First-principles data

- LiBaSb in P63/mmc, (10-12) surface: r2SCAN+rVV10 ionization energy 3.5 eV